GGA-PBEsol predicts that the (001) facet of RuNb3 [Cmcm] (4.5 Å thick layer) has a work function of 4.38 eV.

r²SCAN predicts that a (110) film of TiV5 (about 14 Å thick ({211} on the underlying cubic axes)) has a work function of 3.86 eV.

r²SCAN predicts that the (100) facet of NiPdCaP2 [I-4m2] (8.0 Å thick layer) has a work function of 3.89 eV.

HSE predicts that the (110) surface of SrCa5Zn4 [P4/mmm] (5.2 Å film) has a work function of 2.90 eV.

r²SCAN predicts that the (10-10) facet of Pd2LaMg [R-3m] (7.8 Å thick layer) has a work function of 3.07 eV.

r2SCAN+SOC gives the (100) facet of ZnCu2Sr2 [Immm] (4.2 Å thick layer) (remark: doubtful) a work function of 2.45 eV.

HSE predicts that the (100) facet of Ga2ZnTi5 [I4/mmm] (6.0 Å thick layer) has a work function of 3.99 eV.

vdW-DF3-opt1 gives the (110) facet of Bi2Ni [Pa-3] (9.2 Å thick layer) a work function of 4.21 eV.

r²SCAN gives the (110) facet of Sc4Te4Se [C2/m] (7.5 Å thick layer) a work function of 3.81 eV.

DFT-LDA gives the (100) facet of NiS2 [Pnnm] (13.6 Å thick layer) a work function of 5.10 eV.

PBEsol+SOC gives a (001) thin film of Co3Ru2 (~13 Å thick ({110} of the parent cubic lattice)) a work function of 4.62 eV.

HSE06+D3(BJ) predicts that a 2D sheet of Sn3NbS8 [P2/m] (1L) has a work function of 5.79 eV.

GGA-PBEsol predicts that the (010) facet of Al2ZnNiIr2Zr3 [Amm2] (6.1 Å thick layer) has a work function of 3.83 eV.

r2SCAN+SOC predicts that the (001) facet of SnNb2 [I4/mmm] (9.1 Å thick layer) has a work function of 3.50 eV.

r²SCAN predicts that the (110) facet of Heusler AlFe2Ti (6.1 Å thick layer) (remark: doubtful) has a work function of 4.54 eV.

HSE12s predicts that the (100) facet of ZnCoIr2 [I-4m2] (9.2 Å thick layer) (remark: doubtful) has a work function of 4.70 eV.